Computed values

## ScOsGe(10-10) slab in No. 189, 18.0 Å thick film
r2SCAN results
density of states within about 0.2 eV of the Fermi energy: 0.345 states/eV per atom

## Y$_2$FeIrGa$_4$(010) slab in No. 38, 8.4 Å thick film
HISS results
remark: not the ground state
density of states within about 0.2 eV of the Fermi energy: 0.353 states/eV per atom
near-E$_F$ spin polarization: -0.34 %
largest atomic spin magnetic moment: 3.132 μB

## ZrPt$_5$Zn$_4$ in No. 123
LDA results
density of states within about 0.2 eV of the Fermi energy: 0.353 states/eV per atom

## LaFeAl$_4$(001) slab in No. 51, 20.7 Å thick film
PBEsol results
density of states within about 0.2 eV of the Fermi energy: 0.669 states/eV per atom